Q: What does DFT (r2SCAN) give for Sc$_6$Ni$_2$In (Immm, orthorhombic)?
A: The elongation of the equilibrium morphology is 1.03, the Wulff shape flatness is 1.036, the percentage of total facet area from the dominant form in the equilibrium morphology is 15 %, the ⟨γ⟩_Wulff is 1.44 J/m², the E$_{form}$ (5 nm NP) is -0.166 eV per atom and the Wadell sphericity of the Wulff polyhedron is 0.98.